Computed values

strained cells' levels (r2SCAN, without spin-orbit coupling) gives CsBiMo2O8 (cesium bismuth molybdate) [P2/c, monoclinic] (temperature: 600, bands: hse06, carriers: electrons, doping: 19) a CBM deformation potential E_def of 0.5 eV.
ensemble Monte Carlo (on r2SCAN's valleys corrected by HSE06) gives RuAsP [P2/m, monoclinic] an electron velocity roll-off from the peak field Ep to 2E_p of 14 %, a maximum electron drift velocity of 1.01 10⁷ cm/s, a field strength at which the electron drift velocity rises to 90% of its maximum of 58 kV/cm, an electron drift mobility in the field direction from Monte Carlo simulation of 330 cm² V⁻¹ s⁻¹, an ensemble-averaged electron energy at a field strength of 100 kV/cm of 0.163 eV and a transient electron drift velocity averaged over the initial 50 nm at 100 kV/cm of 1.11 10⁷ cm/s.